Calculated properties

We ran r²SCAN+U ΔSCF on monoclinic TlLaP2S6 in No. 14 and found that its Stokes shift of the Ce³⁺ emission is 0.48 eV.